Within r²SCAN, Cd2O(O2) (R-3m) is found to have a net moment of 0.00 μB/atom.
Within r²SCAN, intermetallic ScAg3Hg2 (1 0 0) (C2/m) is found to have a surface energy of 0.86 J/m2.
Within r²SCAN, Mn2Au2OS3 (P3m1) (remark: the magnetic order is undecided) is found to have a net moment of 0.00 μB/atom.
Within r²SCAN, intermetallic Zr4Mn3Fe3Co2 (0 1 3) (Amm2) is found to have a surface energy of 2.30 J/m2.